Crystal & Space group & Case & Functional & Remark & IP [eV] \\
\hline
YScN2 & P4/mmm & (100) surface, ending in half a plane of YN over ScN, from the bulk band edges & r²SCAN & - & 2.83 \\
C12H12HoNaO12 & C2221 & (021) surface, ending in HO (out of CHO2) over O, half a plane of O, CO (out of CHO2) and C2H2, from the bulk band edges & HSE06 & 4f levels left out & 7.51 \\